DFT results

Within r2SCAN, the (110) surface of Co2ZnAl3 (space group P4/mmm) (4.0 Å film) is found to have a net magnetization of 0.4 μ_B/atom.
The (10-10) surface of Nb2Cu3Al (space group P63/mmc) (8.5 Å film) was studied in PBEsol, where its net magnetization equals 0.0 μ_B/atom.
Within PBEsol, the (100) surface of TiNi$_{3}$Al$_{4}$ intermetallic (space group I4/mmm) (5.8-Å-thick slab) is found to have a net magnetization of 0.0 μ_B/atom.
The (110) surface of CrMn$_{2}$Ni intermetallic (space group P4/mmm) (8.2-Å-thick slab) was studied in PBEsol (remark: doubtful), where its net magnetization equals 1.1 μ_B/atom.
A freestanding sheet of HfVS$_{2}$Se$_{2}$ (space group Pm) (1 monolayer) was studied in LDA, where its net magnetization equals 0.2 μ_B/atom.
A (10$\bar{1}$0)-oriented slab of gadolinium palladium antimonide (GdPdSb) (thickness t ≈ 8 Å) was studied in PBEsol, where its net magnetization equals 2.3 μ_B/atom.
The (001) surface of Fe$_{5}$Co$_{6}$Ga intermetallic (space group Immm) (11.9-Å-thick slab) was studied in PBEsol, where its net magnetization equals 1.9 μ_B/atom.
The (101) surface of Fe$_{2}$Ni$_{3}$Cu intermetallic (space group P4/mmm) (12.1-Å-thick slab) was studied in r2SCAN, where its net magnetization equals 1.3 μ_B/atom.
ScCrO4 (space group I41/amd) was studied in TASK, where its net magnetization equals 0.2 μ_B/atom.
The (11$\bar{2}$0) surface of strontium iron gold oxide (Sr$_{2}$FeAuO$_{6}$) (space group R$\bar{3}$) (11.2-Å-thick slab) was studied in r2SCAN (remark: not the ground state), where its net magnetization equals 0.4 μ_B/atom.
The (101) surface of gadolinium iron boride (GdFe$_{2}$B$_{2}$) (space group I4/mmm) (13.4-Å-thick slab) was studied in rev-vdW-DF2+U+SOC, where its net magnetization equals 1.8 μ_B/atom.
The (100) surface of titanium manganese oxide (TiMnO$_{4}$) (space group I$\bar{4}$m2) (3.7-Å-thick slab) was studied in vdW-DF-C09, where its net magnetization equals 0.5 μ_B/atom.